Calculated properties

Ru(C2H5)Cp(CO)2 adsorbed on Ru(0001) precovered with 5.0 O per nm², 1.59 nm² cell / rev-vdW-DF2 / shortest bond from adsorbate Ru to surface Ru 2.74 Å / shortest interfacial C–Ru bond, adsorbate C to surface Ru 1.95 Å / shortest interfacial O–Ru bond, adsorbate O to surface Ru 2.20 Å / length of the longest Ru-C bond within the adsorbed species 2.32 Å / longest carbon-carbon bond length in the adsorbate 1.51 Å / length of the longest C-O bond within the adsorbed species 1.24 Å